With r²SCAN, we obtain for near-interfacial V_O defect with one N atom added, a-SiO₂ on a-InGaZnO₄, model #2 (2.3 Å from interface 1 on the amorphous InGaZnO₄ side) (remark: one site in one model; the defect moves or rebonds away from this site; an unsure charge correction; a lower structure may be missing; not checked against measurements) a dissociation energy for release of a free N atom, EF = E_CBM of a-InGaZnO₄ of 3.26 eV.